Calculated properties

With r²SCAN+rVV10 on rev-vdW-DF2 geometries, we obtain for an ordered monolayer of the phosphonic acid C8H19O3P (R-PO(OH)2 → RPO3H* + H*, R = octyl, H* on a surface anion) on pristine m-WO₃(001) (remark: not checked against measurements; a small difference, which magnifies errors; at one density or more, protons moved, so the layer isn't quite the equation's product) a reaction energy per added molecule (on going from 1.84 to 3.69 per nm², negative if favourable) of -2.6 eV.
With r2SCAN, we obtain for nitrogen substituting for oxygen in amorphous gallium zinc oxide with Ga:Zn = 2:1 (O site originally coordinated by three Ga at 1.84, 1.86 and 1.89 Å, Fermi level at the CBM, relative to ½N₂ and ½O₂) (remark: a learned potential made the glass; not checked against measurements, and a related check on crystals missed; a single hole may be bound too weakly; one site in one model) a formation energy (charge 0) of 4.48 eV.